First-principles data

Compound	Theory	Remark	Result
isolated ruthenium adatom on the (111) surface of platinum subjected to 1.5% tensile biaxial strain	r2SCAN+rVV10	not checked against measurements; the slab's magnetism may be an artefact	adatom migration barrier for hopping in the most favourable direction 0.335 eV
single Ir atom adsorbed on Zn(0001)	DFT (PBEsol)	the same calculation in r2SCAN+rVV10 missed its lab check on barriers; the adatom is metastable, as it's lower once it enters or rearranges the surface; the adatom is partly embedded, or the surface buckles under it	adatom migration barrier for hopping in the most favourable direction 0.669 eV
single Pt atom adsorbed on W(211)	DFT (PBEsol)	the same calculation in r2SCAN+rVV10 missed its lab check on barriers	adatom migration barrier for hopping in the most favourable direction 0.454 eV
W adatom on pseudomorphic 2 ML Ru/Ir(111)	DFT (PBEsol)	not checked against measurements; the added element's arrangement is assumed	adatom migration barrier for hopping in the most favourable direction 0.609 eV
isolated Cu adatom on Cu-doped Al(111) (25% substitution in the first layer)	DFT (PBEsol)	not checked against measurements; the adatom is partly embedded, or the surface buckles under it; the added element's arrangement is assumed	adatom migration barrier for hopping in the most favourable direction 0.931 eV; adatom–surface atom exchange barrier, E_ex 0.314 eV
isolated nickel adatom on the (111) surface of silver subjected to 1.5% tensile biaxial strain	RPBE	not checked against measurements	adatom migration barrier for hopping in the most favourable direction 0.049 eV
a single Ru adatom on monolayer WSe2 under 1.5% of biaxial tension	DFT (PBEsol)	the same calculation in r2SCAN+rVV10 missed its lab check on barriers	adatom migration barrier for hopping in the most favourable direction 1.277 eV
single Ge atom adsorbed on Ta(110)	RPBE	the same calculation in r2SCAN+rVV10 missed its lab check on barriers	adatom migration barrier for hopping in the most favourable direction 0.566 eV
lone zirconium adatom on monolayer MoSe2	HSE06//r2SCAN+rVV10	the same calculation in r2SCAN+rVV10 missed its lab check on barriers; the adatom is metastable, as it's lower once it enters or rearranges the surface	adatom migration barrier for hopping in the most favourable direction 0.578 eV
a single Ni adatom on bare TaC(100)	rev-vdW-DF2	the same calculation in r2SCAN+rVV10 missed its lab check on barriers	adatom migration barrier for hopping in the most favourable direction 0.291 eV
single Ag adatom on the bare wurtzite ZnO(10-10) surface	DFT (PBEsol)	the same calculation in r2SCAN+rVV10 missed its lab check on barriers	adatom migration barrier for hopping in the most favourable direction 0.050 eV; hopping diffusion barrier along the second easiest direction 0.337 eV
a single N adatom on bare NiSi(010), in the setting Pnma, whose b is the shortest axis	r2SCAN+rVV10	this method missed its lab check on barriers; probably depends on the cell's size; the thin slab distorts; the surface is metastable, as it has a lower form	adatom migration barrier for hopping in the most favourable direction 1.807 eV
single Ge atom adsorbed on monolayer 1T-SnS2	DFT (PBEsol)	the same calculation in r2SCAN+rVV10 missed its lab check on barriers	adatom migration barrier for hopping in the most favourable direction 0.397 eV
W adatom on pseudomorphic 2 ML Cu/Rh(111)	DFT (PBEsol)	not checked against measurements; a lower site may have been missed; the adatom is metastable, as it's lower once it enters or rearranges the surface; it's partly embedded in the top layer; functionals disagree on its spin; the added element's arrangement is assumed	adatom migration barrier for hopping in the most favourable direction 0.441 eV; adatom–surface atom exchange barrier, E_ex 0.178 eV
a single Zn adatom on Cu(100)	r2SCAN+rVV10	this method missed its lab check on barriers	adatom migration barrier for hopping in the most favourable direction 0.383 eV; adatom–surface atom exchange barrier, E_ex 0.923 eV
individual Zr atom on an uncovered MgO(100) substrate	r2SCAN+rVV10	this method missed its lab check on barriers; assumes that the spin changes freely along the path; functionals disagree on its spin	adatom migration barrier for hopping in the most favourable direction 0.651 eV